{"formula": "orthorhombic ScKSnS4", "sg": "Imma, No. 74", "xc": "PET-OMat-S (machine-learned potential)", "lowest zone-centre optic mode frequency (negative when imaginary) [1/cm]": 59.77}
{"formula": "monoclinic InBNP", "sg": "C2/m, No. 12", "xc": "rev-vdW-DF2", "lowest zone-centre optic mode frequency (negative when imaginary) [1/cm]": 57.31}
{"formula": "Np", "sg": "P4/nmm", "case": "+3.6% biaxial strain in the (001) plane, other dimensions held", "xc": "SevenNet-l3i5 (machine-learned potential)", "lowest zone-centre optic mode frequency (negative when imaginary) [1/cm]": 27.31}
{"formula": "tetragonal SrNiPb3", "sg": "I4mm, No. 107", "xc": "PET-OMat-S (machine-learned potential)", "lowest zone-centre optic mode frequency (negative when imaginary) [1/cm]": 44.50}
{"formula": "triclinic C10H6N2O4", "sg": "P-1, No. 2", "case": "pressure: 1.5 GPa", "xc": "r2SCAN+D3(BJ)", "lowest zone-centre optic mode frequency (negative when imaginary) [1/cm]": 56.04}
{"formula": "hexagonal BaIn2", "sg": "P6/mmm, No. 191", "xc": "GGA-PBEsol", "lowest zone-centre optic mode frequency (negative when imaginary) [1/cm]": 26.26}
{"formula": "cubic NiRhTe", "sg": "F-43m, No. 216", "xc": "SevenNet-l3i5 (machine-learned potential)", "lowest zone-centre optic mode frequency (negative when imaginary) [1/cm]": 105.8}
{"formula": "Sn2Zn3Se3Te2", "sg": "R-3m", "xc": "PET-MAD-S 1.6 (machine-learned potential)", "lowest zone-centre optic mode frequency (negative when imaginary) [1/cm]": -31.67}
{"formula": "orthorhombic RbCuMgS2", "sg": "Cmme, No. 67", "xc": "r²SCAN", "lowest zone-centre optic mode frequency (negative when imaginary) [1/cm]": -34.41}
{"formula": "monoclinic Sr2Ca3Ir2", "sg": "C2/m, No. 12", "xc": "PET-OMat-S (machine-learned potential)", "lowest zone-centre optic mode frequency (negative when imaginary) [1/cm]": 56.24}
{"formula": "monoclinic MoV2Te4", "sg": "C2/m, No. 12", "xc": "PET-OMat-S (machine-learned potential)", "lowest zone-centre optic mode frequency (negative when imaginary) [1/cm]": 52.57}
{"formula": "orthorhombic ZnSnO3", "sg": "Amm2, No. 38", "xc": "SOGGA", "lowest zone-centre optic mode frequency (negative when imaginary) [1/cm]": -35.14}
{"formula": "hexagonal Xe", "sg": "P63/mmc, No. 194", "case": "pressure: 3 GPa", "xc": "rVV10", "lowest zone-centre optic mode frequency (negative when imaginary) [1/cm]": 40.70}
{"formula": "hexagonal Hf3Pd2Pb3", "sg": "P-62m, No. 189", "xc": "PET-MAD-S 1.6 (machine-learned potential)", "lowest zone-centre optic mode frequency (negative when imaginary) [1/cm]": 39.10}
{"formula": "tetragonal Mn4FeIr3", "sg": "I4/mmm, No. 139", "xc": "r²SCAN", "lowest zone-centre optic mode frequency (negative when imaginary) [1/cm]": 108.9}
{"formula": "trigonal Pb3SSe2", "sg": "P-3m1, No. 164", "case": "under biaxial strain of -1.5% in the (0001) plane", "xc": "GGA-PBEsol", "lowest zone-centre optic mode frequency (negative when imaginary) [1/cm]": 36.67}
{"formula": "cubic Co7Al", "sg": "Fm-3m, No. 225", "xc": "SevenNet-0 (machine-learned potential)", "lowest zone-centre optic mode frequency (negative when imaginary) [1/cm]": 103.1}
{"formula": "tetragonal CoPt", "sg": "P4/nmm, No. 129", "xc": "r²SCAN", "lowest zone-centre optic mode frequency (negative when imaginary) [1/cm]": 83.19}
{"formula": "cubic Sb2Ga2PAs3", "sg": "F-43m, No. 216", "xc": "GGA-PBEsol", "lowest zone-centre optic mode frequency (negative when imaginary) [1/cm]": -42.07}
{"formula": "tetragonal NaAlS2", "sg": "I-42d, No. 122", "xc": "PET-OMat-S (machine-learned potential)", "lowest zone-centre optic mode frequency (negative when imaginary) [1/cm]": 92.04}
{"formula": "Na2HfF6", "sg": "Immm", "xc": "SevenNet-l3i5 (machine-learned potential)", "lowest zone-centre optic mode frequency (negative when imaginary) [1/cm]": 41.44}
{"formula": "orthorhombic NiPt3Se4", "sg": "Fmmm, No. 69", "xc": "SevenNet-l3i5 (machine-learned potential)", "lowest zone-centre optic mode frequency (negative when imaginary) [1/cm]": 39.30}
{"formula": "rhombohedral In4BSb5", "sg": "R-3m, No. 166", "xc": "PET-MAD-S 1.6 (machine-learned potential)", "lowest zone-centre optic mode frequency (negative when imaginary) [1/cm]": -185.4}
{"formula": "tetragonal Sn2HgS3", "sg": "I4/mmm, No. 139", "xc": "r2SCAN+rVV10", "lowest zone-centre optic mode frequency (negative when imaginary) [1/cm]": 32.71}
{"formula": "tetragonal Sr4ZnCdSi4O2S12", "sg": "P-4, No. 81", "xc": "MACE-MPA-0 (machine-learned potential)", "lowest zone-centre optic mode frequency (negative when imaginary) [1/cm]": 51.98}
{"formula": "rhombohedral Pb3Hg2S4Se", "sg": "R3m, No. 160", "xc": "PET-OMat-S (machine-learned potential)", "lowest zone-centre optic mode frequency (negative when imaginary) [1/cm]": -115.1}
{"formula": "monoclinic CoPdFe6Pt2Ni6", "sg": "Cm, No. 8", "xc": "PET-OMat-S (machine-learned potential)", "lowest zone-centre optic mode frequency (negative when imaginary) [1/cm]": 107.0}
{"formula": "trigonal Mo2SSe3", "sg": "P3m1, No. 156", "case": "under biaxial strain of -1.5% in the (0001) plane", "xc": "PET-OMat-S+D3(BJ) (machine-learned potential)", "lowest zone-centre optic mode frequency (negative when imaginary) [1/cm]": 26.33}
{"formula": "Cr3NbZr2N6", "sg": "P3m1", "xc": "PET-OMat-S (machine-learned potential)", "lowest zone-centre optic mode frequency (negative when imaginary) [1/cm]": 75.03}
{"formula": "tetragonal Zr3Pt4Sb4", "sg": "I-42m, No. 121", "xc": "GGA-PBEsol", "lowest zone-centre optic mode frequency (negative when imaginary) [1/cm]": 90.04, "orientationally averaged electronic relative permittivity εr,∞": 17.18, "long-wavelength refractive index n∞ averaged over polarisation directions": 4.145}
{"formula": "tetragonal Sc3PtAu2", "sg": "P4/mmm, No. 123", "xc": "HSE06", "lowest zone-centre optic mode frequency (negative when imaginary) [1/cm]": 53.04}
{"formula": "Cu2SnS2Te", "sg": "Imm2", "xc": "PET-OMAD-S (machine-learned potential)", "lowest zone-centre optic mode frequency (negative when imaginary) [1/cm]": 51.48}